First-principles data

Compound	System	Theory	Remark	NQCC C_Q for ¹⁷O [MHz]
amorphous InGaZnO₄	O atom (bonded to 2 In and 1 Ga; 3.36 Å from the defect) at an O vacancy holding two H (charge +2; as one H on metal and a hydroxyl; the missing O was bonded to 1 In, 1 Ga and 1 Zn; nearest metals Ga at 1.8 Å, In at 2.4 Å, Zn at 2.5 Å, Zn at 3.0 Å and Ga at 3.6 Å)	LAK on r²SCAN geometries	such values missed their lab check; a learned potential made the glass	5.94